First-principles data

With HSE, we obtain for a magnesium substitutional in elemental silicon (charge -1, spin 1/2, about C3v symmetry, nucleus: Si with 3 Si at 2.32 to 2.33 Å and 1 Mg at 2.66 Å, with the most spin) a net unpaired spin inside the atomic Voronoi polyhedron of 0.397 electrons, a s-projected spin magnetization within the atom's PAW sphere of 0.013 electrons, a p contribution to the site's PAW-sphere spin magnetisation of 0.155 electrons and an integrated d spin density inside the atomic PAW sphere of 0.001 electrons.